Calculated properties

HSE06-D3//r²SCAN+rVV10 gives the HfI4/amorphous SiO2 adsorption system, dried surface with strained, exposed silicon and 1.4 free OH per nm² (coverage 0.69 per nm², intact) (remark: the same calculation in r2SCAN+rVV10 missed its lab check; one small patch, and a learned potential made the glass; the surface is metastable, as it has a lower form; at best metastable, as a reacted form is lower in r2SCAN+rVV10) an adsorption energy (negative if bound) of -1.52 eV. ωB97M-V//r²SCAN+rVV10 predicts that SiH3 on clean Si(100)-p(2×2) with buckled dimers (coverage 0.85 per nm², intact) (remark: the same calculation in r2SCAN+rVV10 missed its lab check; at best metastable, as a reacted form is lower in r2SCAN+rVV10) has an adsorption energy (negative if bound) of -2.81 eV. RPBE-D3//r²SCAN+rVV10 predicts that Pt(MeCp)Me3 adsorbed on amorphous Al2O3 with 7.2 F per nm² (coverage 0.90 per nm², intact) (remark: not checked against measurements; one small patch, and a learned potential made the glass; the surface is metastable, as it has a lower form) has an adsorption energy (negative if bound) of -1.08 eV.